Simulation summary

Task: estimate the DFT-PBE result for CdMgZn₂Te₄ (space group Pmm2, orthorhombic).
Answer: cell volume per atom 32 A^3/atom

Q: What does PBE+U give for SrCa2Fe6O12 (space group P-6)?
A: The total magnetic moment per atom is 0.0 Bohr magnetons per atom.

Task: estimate the PET-OMat-S (machine-learned potential) result for FePd (iron palladium) (space group R3̄m, rhombohedral).
Answer: ΔEf 0.0 eV per atom

Q: What does DFT (LDA) give for TaTi₂C₂Si (space group P6̄m2, hexagonal)?
A: The cell volume per atom is 12 A^3/atom.

Task: estimate the MACE-MPA-0+D3(BJ) (machine-learned potential) result for In₄TeSeS₂ (space group P3m1, trigonal) (remark: without LO-TO splitting).
Answer: maximum zone-center phonon frequency (no LO-TO splitting) 283 cm-1

Q: What does DFT-r2SCAN give for ordered Sn₀.₅Si₀.₅O₂ (space group P2, monoclinic) (ε = +2% along [010], all other strain components zero)?
A: The hole conductivity effective mass (directional harmonic mean) is 4.681 m_0, the energy difference ΔE with respect to the unstrained lattice is 0.350 meV per atom and the uniaxial stress σ (positive in tension) is 0.896 GPa.

Experiment gives MnAu2 (I4/mmm) an ordered moment of 3 μB (CaC2 type, for Mn).
Q: What does DFT (LDA) give for MnAu₂ (space group I4/mmm, tetragonal)?
A: The electronic density of states near the Fermi level (within about 0.2 eV) is 0.317 states/eV per atom, the average Fermi velocity is 7.786 10⁵ m/s, the spin polarization near EF is -4.05 % and the maximum site-projected spin moment is 3.855 Bohr magnetons.

Q: What does optB88-vdW give for Ga₃ScO₆ (space group Cm, monoclinic) (pressurized to 4 GPa)?
A: The CBM effective mass is 0.28 m_0.

Task: estimate the DFT-PBEsol result for Zr₂AgNi (space group P4/mmm, tetragonal).
Answer: min. optical phonon freq. at Γ (imag. as negative) 100.1 cm-1

Q: What does DFT-PBEsol give for Cs3ZnBr5 (space group I4/mcm) (-4.5% biaxial strain in the (001) plane)?
A: The CBM effective mass is 0.37 m_0.

Q: What does PET-OMat-S (machine-learned potential) give for Be₂Cd₃S₄Te (space group I4̄m2, tetragonal)?
A: The min. optical phonon freq. at Γ (imag. as negative) is 25.52 cm-1.

Q: What does DFT-PBEsol give for La2PbSnO6 (space group R-3)?
A: The theoretical density is 7.315 g/cm³, the avg. NN distance rNN is 2.180 angstrom, the unit cell dimension a is 6.153 angstrom, the lattice parameter c is 14.54 angstrom and the Sn-site bond length averaged over the 6 nearest neighbours is 2.086 angstrom.

Task: estimate the DFT (LDA) result for FeCoNi₂ (space group Pmm2, orthorhombic).
Answer: total magnetic moment per atom 1.3 Bohr magnetons per atom

Task: estimate the DFT-PBE result for Nb₂W₃C₂N₃ (space group P6̄m2, hexagonal) ((0001) plane strained biaxially by -1%).
Answer: cell volume per atom 11 A^3/atom

Q: What does DFT-PBEsol give for TlGaAs2 (space group P4/mmm)?
A: The ΔEf is 0.2 eV per atom.

Q: What does Stillinger-Weber (force field) give for CdZn2S3 (space group R3) (-1% biaxial strain in the (0001) plane)?
A: The energy difference ΔE with respect to the unstrained lattice is 2.110 meV per atom and the average of the two in-plane principal stresses (tension taken as positive) is -1.570 GPa.